ordered inverse spinel zinc orthostannate [P4_122] was studied in HSE, where its calculated E_gap equals 3.28 eV.
ordered ZnSiAs0.5P1.5 [C2] was studied in HSE, where its calculated E_gap equals 1.87 eV.
A vacant Ca site in CaGeO5Ti [C2/c] was studied in r2SCAN, against HSE06's band edges, where its donor level below the CBM equals 3.37 eV, its energy of the defect's acceptor level (E_VBM = 0) equals 1.11 eV and its min(E_T − E_V, E_C − E_T) for the deepest defect level equals 1.25 eV.
Ac2TlGe2 [P4/mbm] was studied in r²SCAN, where its compression modulus equals 56 GPa.